Calculations on an O atom (bonded to 1 In, 1 Ga and 1 Zn; 3.29 Å from the defect) at interstitial H (charge -1; as H on metal; nearest metals Zn at 1.7 Å, Zn at 1.7 Å, Ga at 2.6 Å, Ga at 3.1 Å and In at 3.3 Å) in amorphous In-Ga-Zn oxide (In:Ga:Zn = 1:4:1) with LAK on r2SCAN geometries (remark: such values missed their lab check; a learned potential made the glass; usually not the lowest form at this charge) yield a quadrupole coupling C_Q of ¹⁷O of 3.41 MHz.
With DFT (r2SCAN), we obtain for an O atom (bonded to 3 In and 1 Zn; 2.89 Å from the defect) at an O vacancy holding one H (charge -1; as H on metal; the missing O was bonded to 1 In, 1 Ga and 2 Zn; nearest metals Zn at 1.6 Å, Ga at 1.7 Å, Zn at 2.0 Å, In at 2.6 Å and Zn at 3.2 Å) in amorphous In-Ga-Zn oxide (In:Ga:Zn = 4:2:3) (remark: such values missed their lab check; a learned potential made the glass; it may ionize in a larger cell; metals trap two of the electrons, and in HSE06 such forms are almost never as stable as charge +1; the sign means little, as η is near 1) a quadrupole coupling C_Q of ¹⁷O of 2.04 MHz and a field-gradient asymmetry η of 0.95.
Calculations on an O atom (bonded to 2 In and 1 Ga at 1.85 to 2.13 Å) (the higher in coupling of 2 such) in amorphous In-Ga mixed oxide with a molar In-to-Ga ratio of 3:1 (non-defective cell, melt-quench realization 6) with LAK on r2SCAN geometries (remark: such values missed their lab check; a learned potential made the glass) yield a quadrupole coupling C_Q of ¹⁷O of 4.92 MHz.
Calculations on an O atom (bonded to 1 In and 3 Zn; 2.31 Å from the defect) at an O vacancy holding two H (charge +2; as one H on metal and a hydroxyl; the missing O was bonded to 3 In and 1 Zn; nearest metals In at 2.0 Å, Zn at 2.3 Å, In at 2.4 Å, In at 2.8 Å and Zn at 2.8 Å) in amorphous indium gallium zinc oxide with an atomic ratio of In:Ga:Zn = 2:1:3 with HSE06 on r2SCAN geometries (remark: such values missed their lab check; a learned potential made the glass) yield a quadrupole coupling C_Q of ¹⁷O of 2.14 MHz.
Calculations on an O atom (bonded to 3 Ga; 3.79 Å from the defect) at an O vacancy holding one H (charge -1; as H on metal; the missing O was bonded to 1 In and 2 Ga; nearest metals Ga at 1.6 Å, In at 1.7 Å, Ga at 2.1 Å, Ga at 3.2 Å and Ga at 3.8 Å) in amorphous In-Ga mixed oxide with a molar In-to-Ga ratio of 1:2 with DFT (r2SCAN) (remark: such values missed their lab check; a learned potential made the glass; metals trap two of the electrons, and in HSE06 such forms are almost never as stable as charge +1) yield a quadrupole coupling C_Q of ¹⁷O of 6.60 MHz and a field-gradient asymmetry η of 0.25.
With LAK on r2SCAN geometries, we obtain for an O atom (bonded to 2 In and 1 Ga at 1.97 to 2.28 Å) in amorphous indium gallium zinc oxide with an atomic ratio of In:Ga:Zn = 3:1:1 (non-defective cell, melt-quench realization 5) (remark: such values missed their lab check; a learned potential made the glass) a quadrupole coupling C_Q of ¹⁷O of -3.84 MHz.
With DFT (r2SCAN), we obtain for an O atom (bonded to 2 In and 1 Ga; 3.65 Å from the defect) at interstitial H (charge -1; as a hydroxyl; nearest metals Ga at 2.5 Å, In at 2.5 Å, In at 2.7 Å, In at 2.7 Å and In at 2.8 Å) in amorphous In-Ga mixed oxide with a molar In-to-Ga ratio of 1:1 (remark: such values missed their lab check; a learned potential made the glass; it may ionize in a larger cell; metals trap two of the electrons, and in HSE06 such forms are almost never as stable as charge +1; includes a lasting rearrangement of the glass) a quadrupole coupling C_Q of ¹⁷O of 3.03 MHz and a field-gradient asymmetry η of 0.51.
Calculations on an O atom (bonded to 4 In; 3.33 Å from the defect) at interstitial H (charge +1; as a hydroxyl; nearest metals Zn at 2.4 Å, In at 2.6 Å, In at 2.8 Å, In at 2.9 Å and In at 3.0 Å) in amorphous In-Zn mixed oxide with a molar In-to-Zn ratio of 2:1 with HSE06 on r2SCAN geometries (remark: such values missed their lab check; a learned potential made the glass; the structure isn't a minimum in HSE06) yield a quadrupole coupling C_Q of ¹⁷O of 2.94 MHz.
With LAK on r2SCAN geometries, we obtain for an O atom (bonded to 4 Zn; 2.99 Å from the defect) at an O vacancy holding one H (charge -1; as H on metal; the missing O was bonded to 1 Ga and 3 Zn; nearest metals Zn at 1.7 Å, Ga at 1.9 Å, Zn at 1.9 Å, Zn at 2.0 Å and Zn at 3.5 Å) in amorphous Ga-Zn mixed oxide with a molar Ga-to-Zn ratio of 1:2 (remark: such values missed their lab check; a learned potential made the glass; it may ionize in a larger cell; metals trap two of the electrons, and in HSE06 such forms are almost never as stable as charge +1) a quadrupole coupling C_Q of ¹⁷O of -2.21 MHz.
Calculations on an O atom (bonded to 2 In and 1 Ga at 1.85 to 2.12 Å) in amorphous indium gallium zinc oxide with an atomic ratio of In:Ga:Zn = 3:2:1 (non-defective cell, melt-quench realization 4) with LAK on r2SCAN geometries (remark: such values missed their lab check; a learned potential made the glass) yield a quadrupole coupling C_Q of ¹⁷O of 5.27 MHz.
With DFT (r2SCAN), we obtain for an O atom (bonded to 3 Ga; 2.43 Å from the defect) at interstitial H (charge -1; as H on metal; nearest metals Ga at 1.6 Å, Ga at 1.7 Å, Ga at 2.7 Å, Ga at 3.1 Å and Ga at 3.1 Å) in amorphous In-Ga oxide (In:Ga = 1:5) (remark: such values missed their lab check; a learned potential made the glass; usually not the lowest form at this charge) a quadrupole coupling C_Q of ¹⁷O of 6.60 MHz and a field-gradient asymmetry η of 0.64.
Calculations on an O atom (bonded to 2 In and 1 Zn; to 1 In, 2 Ga and 1 Zn without the defect; 2.55 Å from the defect) at an O vacancy (charge +2; the missing O was bonded to 2 Ga and 1 Zn; nearest metals Zn at 2.2 Å, In at 2.5 Å, Ga at 2.7 Å, Ga at 3.0 Å and Zn at 3.2 Å) in amorphous indium gallium zinc oxide with an atomic ratio of In:Ga:Zn = 2:3:1 with DFT (r2SCAN) (remark: such values missed their lab check; a learned potential made the glass) yield a quadrupole coupling C_Q of ¹⁷O of 4.87 MHz and a field-gradient asymmetry η of 0.63.
With LAK on r2SCAN geometries, we obtain for an O atom (bonded to 1 In and 2 Zn; to 2 In and 1 Zn without the defect; 2.73 Å from the defect) at interstitial H (charge -1; as a hydroxyl; nearest metals Zn at 2.5 Å, In at 2.8 Å, Zn at 2.9 Å, Zn at 3.1 Å and In at 3.1 Å) in amorphous In-Zn mixed oxide with a molar In-to-Zn ratio of 1:2 (remark: such values missed their lab check; a learned potential made the glass; it may ionize in a larger cell; metals trap two of the electrons, and in HSE06 such forms are almost never as stable as charge +1) a quadrupole coupling C_Q of ¹⁷O of 4.00 MHz.
With LAK on r2SCAN geometries, we obtain for an O atom (bonded to 2 Ga and 1 Zn; 3.58 Å from the defect) at interstitial H (charge -1; as a hydroxyl; nearest metals Ga at 2.3 Å, Ga at 2.5 Å, Ga at 2.6 Å, Zn at 2.7 Å and Ga at 2.9 Å) in amorphous Ga-Zn mixed oxide with a molar Ga-to-Zn ratio of 5:1 (remark: such values missed their lab check; a learned potential made the glass; metals trap two of the electrons; the sign means little, as η is near 1) a quadrupole coupling C_Q of ¹⁷O of 4.04 MHz.
Calculations on an O atom (bonded to 1 In and 2 Zn; to 2 In and 2 Zn without the defect; 3.64 Å from the defect) at an O vacancy holding one H (charge -1; as H on metal; the missing O was bonded to 3 In and 1 Zn; nearest metals Zn at 1.7 Å, In at 1.9 Å, In at 2.7 Å, Zn at 3.1 Å and In at 3.2 Å) in amorphous indium gallium zinc oxide with an atomic ratio of In:Ga:Zn = 5:1:6 with LAK on r2SCAN geometries (remark: such values missed their lab check; a learned potential made the glass; metals trap two of the electrons, and in HSE06 such forms are almost never as stable as charge +1) yield a quadrupole coupling C_Q of ¹⁷O of 3.81 MHz.
With DFT (r2SCAN), we obtain for an O atom (bonded to 3 In; to 4 In without the defect; 3.29 Å from the defect) at interstitial H (charge +1; as a hydroxyl; nearest metals Zn at 2.6 Å, In at 2.7 Å, In at 3.0 Å, In at 3.0 Å and In at 3.0 Å) in amorphous indium gallium zinc oxide with an atomic ratio of In:Ga:Zn = 2:1:1 (remark: such values missed their lab check; a learned potential made the glass; includes a lasting rearrangement of the glass) a quadrupole coupling C_Q of ¹⁷O of 5.35 MHz and a field-gradient asymmetry η of 0.50.
Calculations on an O atom (bonded to 2 In and 1 Zn; 3.36 Å from the defect) at interstitial H (charge -1; as H on metal; nearest metals Zn at 1.6 Å, In at 2.0 Å, Zn at 2.4 Å, Zn at 2.7 Å and Zn at 3.1 Å) in amorphous In-Zn mixed oxide with a molar In-to-Zn ratio of 1:1 with LAK on r2SCAN geometries (remark: such values missed their lab check; a learned potential made the glass; usually not the lowest form at this charge; includes a lasting rearrangement of the glass) yield a quadrupole coupling C_Q of ¹⁷O of 5.00 MHz.
Calculations on an O atom (bonded to 3 In and 1 Ga; 3.50 Å from the defect) at an O vacancy (charge +2; the missing O was bonded to 3 In and 2 Zn; nearest metals In at 2.3 Å, Zn at 2.5 Å, In at 2.5 Å, Zn at 2.5 Å and In at 2.6 Å) in amorphous indium gallium zinc oxide with an atomic ratio of In:Ga:Zn = 4:1:1 with HSE06 on r2SCAN geometries (remark: such values missed their lab check; a learned potential made the glass; includes a lasting rearrangement of the glass) yield a quadrupole coupling C_Q of ¹⁷O of -2.00 MHz.
With LAK on r2SCAN geometries, we obtain for an O atom (bonded to 1 In and 3 Zn; 3.87 Å from the defect) at an O vacancy (charge +2; the missing O was bonded to 3 In; nearest metals In at 2.1 Å, In at 2.2 Å, In at 2.4 Å, Ga at 3.2 Å and In at 3.3 Å) in amorphous-phase InGaZnO₄ (remark: such values missed their lab check; a learned potential made the glass) a quadrupole coupling C_Q of ¹⁷O of -2.40 MHz.
Calculations on an O atom (bonded to 2 Ga and 1 Zn at 1.85 to 1.98 Å) (the higher in coupling of 2 such) in amorphous Ga-Zn mixed oxide with a molar Ga-to-Zn ratio of 2:1 (non-defective cell, melt-quench realization 3) with r2SCAN with semicore states (remark: such values missed their lab check; a learned potential made the glass) yield a quadrupole coupling C_Q of ¹⁷O of 5.69 MHz.
With DFT (r2SCAN), we obtain for an O atom (bonded to 4 Zn; 2.91 Å from the defect) at interstitial H (charge -1; as H on metal; nearest metals Zn at 1.7 Å, Zn at 1.8 Å, Zn at 2.3 Å, Zn at 2.4 Å and Zn at 2.7 Å) in amorphous Ga-Zn mixed oxide with a molar Ga-to-Zn ratio of 1:1 (remark: such values missed their lab check; a learned potential made the glass; usually not the lowest form at this charge; includes a lasting rearrangement of the glass) a quadrupole coupling C_Q of ¹⁷O of 2.07 MHz and a field-gradient asymmetry η of 0.46.
Calculations on an O atom (bonded to 2 In and 1 Zn; 3.08 Å from the defect) at an O vacancy holding one H (charge +1; as H on metal; the missing O was bonded to 3 In and 1 Ga; nearest metals Ga at 1.8 Å, In at 2.2 Å, In at 2.5 Å, In at 2.8 Å and In at 3.6 Å) in amorphous indium gallium zinc oxide with an atomic ratio of In:Ga:Zn = 10:1:1 with DFT (r2SCAN) (remark: such values missed their lab check; a learned potential made the glass; the structure isn't a minimum in HSE06) yield a quadrupole coupling C_Q of ¹⁷O of 3.53 MHz and a field-gradient asymmetry η of 0.50.
Calculations on an O atom (bonded to 2 Ga and 1 Zn at 1.81 to 1.92 Å) in amorphous In-Ga-Zn oxide (In:Ga:Zn = 1:1:2) (defect-free, quenched sample 8) with LAK on r2SCAN geometries (remark: such values missed their lab check; a learned potential made the glass) yield a quadrupole coupling C_Q of ¹⁷O of 3.29 MHz.
Calculations on an O atom (bonded to 1 In, 1 Ga and 2 Zn; 3.42 Å from the defect) at an O vacancy with one H 3.9 Å away (charge -1; as H on metal; the missing O was bonded to 1 In, 2 Ga and 1 Zn; the metals nearest to the vacant site are Ga at 1.8 Å, In at 2.0 Å, In at 2.2 Å, Zn at 2.5 Å and In at 3.2 Å) in amorphous indium gallium zinc oxide with an atomic ratio of In:Ga:Zn = 1:2:1 with LAK on r2SCAN geometries (remark: such values missed their lab check; a learned potential made the glass; the structure isn't a minimum in HSE06; metals trap two of the electrons, and in HSE06 such forms are almost never as stable as charge +1) yield a quadrupole coupling C_Q of ¹⁷O of 1.28 MHz.